VRh<sub>7</sub> in Fm-3m, no. 225 | r2SCAN | cell volume per atom 13.6 Å^3/atom
MgZnHgO<sub>3</sub> in P2/m, no. 10, under uniaxial strain of -1% in the [001] direction | r2SCAN | lowest optical phonon frequency at Γ (imaginary shown as negative) 67.18 1/cm | orientationally averaged electronic relative permittivity ε<sub>r</sub>,∞ 5.507 | polarization-averaged long-wavelength refractive index 2.347
Ti6PtTe2 in P-62m | r2SCAN | basal-plane resistivity due to electron-phonon scattering at 300 K 175.2 uOhm cm | phonon-limited electrical resistivity ρ<sub>c</sub> at 300 K 26.79 uOhm cm | λ<sub>ep</sub> 0.320 | conduction-electron mean free path at 300 K 3.780 nm
Fe<sub>3</sub>Co<sub>4</sub>Ge in P4/mmm, no. 123, P = 2 GPa | r2SCAN (remark: without LO-TO splitting) | top zone-centre optical mode 309 1/cm
CuPt<sub>2</sub>NiAl<sub>4</sub> in Cmmm, no. 65 | r2SCAN | ΔE<sub>f</sub> -0.73 eV/atom
In2GaAlSb4 in Amm2 | PET-OMAD-S (machine-learned potential) | lowest optical phonon frequency at Γ (imaginary shown as negative) 36.11 1/cm | average lattice thermal conductivity at 300 K 10.12 W m⁻¹ K⁻¹ | average lattice thermal conductivity of the isotopically pure crystal at 300 K 10.19 W m⁻¹ K⁻¹
WMo<sub>3</sub>Te<sub>8</sub> in Imm2, no. 44 | rVV10 (remark: doubtful) | electron effective mass m* 0.53 m_0
CsRb3Co2O4 in Amm2 | SevenNet-l3i5 (machine-learned potential) | bulk modulus 26 GPa
LiBa2AgAs2 in P-6m2 | r2SCAN (remark: doubtful: two programs disagree under PBEsol) | average lattice thermal conductivity at 300 K 2.224 W m⁻¹ K⁻¹ | κ<sub>L</sub> (⊥ c, 300 K) 2.524 W m⁻¹ K⁻¹ | c-axis component of the lattice thermal conductivity tensor at 300 K 1.623 W m⁻¹ K⁻¹ | average lattice thermal conductivity of the isotopically pure crystal at 300 K 2.247 W m⁻¹ K⁻¹
NbTaMo<sub>4</sub> in Cmmm, no. 65 | LDA | cell volume per atom 15.8 Å^3/atom
Y2Mn2FeCoGe4 in C222 | PBEsol | electronic density of states near the Fermi level (within about 0.4 eV) 0.680 states/eV per atom | near-E<sub>F</sub> spin polarization -21.09 % | Hill-averaged shear modulus G<sub>H</sub> 66.11 GPa | Young's modulus E in the Hill approximation 170.1 GPa | highest Γ-point phonon frequency of the simulation cell 309.3 1/cm | largest single-site spin moment (m<sub>max</sub>) 2.365 μ_B
C54 RuAl<sub>2</sub> | PBEsol (remark: without LO-TO splitting) | top zone-centre optical mode 470 1/cm
InCu<sub>2</sub>Sn<sub>4</sub> in R-3m, no. 166, (11-20)-plane biaxial strain: +1% | HSE12 | cell volume per atom 23.3 Å^3/atom
Rh2PdZn3 in P4/mmm | r2SCAN | cell volume per atom 13.5 Å^3/atom
GaB<sub>3</sub>N<sub>4</sub> in P-43m, no. 215 | PET-OMAD-S (machine-learned potential) | average lattice thermal conductivity at 300 K 94.50 W m⁻¹ K⁻¹ | average lattice thermal conductivity of the isotopically pure crystal at 300 K 105.6 W m⁻¹ K⁻¹
rubidium potassium hydride RbK2H3 in Immm, #71 | PBEsol | cell volume per atom 24.4 Å^3/atom
Ta<sub>3</sub>NbCr<sub>8</sub> in P-4m2, no. 115 | LDA | electronic density of states near the Fermi level (within about 0.4 eV) 1.112 states/eV per atom
Ir2CoAl3 in P4/mmm | r2SCAN | unit-cell parameter a 2.954 Å | c lattice constant 8.779 Å | mass density 11.37 g/cm³ | mean nearest-neighbor separation 2.531 Å
Sr<sub>2</sub>AuSi in Amm2, no. 38 | HSE06 | electronic density of states near the Fermi level (within about 0.2 eV) 0.463 states/eV per atom | avg. Fermi velocity v<sub>F</sub> 4.237 10⁵ m/s
GeSi<sub>2</sub> in P-3m1, no. 164, (0001)-plane biaxial strain: -1.5% | HSE06 | calculated VBM–CBM gap 1.00 eV
aluminum diboride (AlB<sub>2</sub>) in P6/mmm, no. 191 | SOGGA | lowest optical phonon frequency at Γ (imaginary shown as negative) 314.3 1/cm
CdZn3S2Se2 in Amm2 | LDA | θ<sub>D</sub> from the mean sound velocity 278.2 K
Mg<sub>3</sub>Ga<sub>2</sub>O<sub>6</sub> in R3m, no. 160 | r²SCAN+rVV10 | calculated minimum direct energy gap 3.300 eV
NaGaS<sub>2</sub> in P-3m1, no. 164 | PBEsol | ΔE<sub>f</sub> -0.90 eV/atom